crystal, symmetry, case, theory, remark, "nearest-neighbour distance dNN of Cl (neighbour: Al), charge 0 [Å]", "distance of the Cl atom from the lattice site, charge 0 [Å]"
alpha-Al2O3, R-3c, Cl on O's site, DFT (r2SCAN), this charge state isn't settled, 2.13, 0.16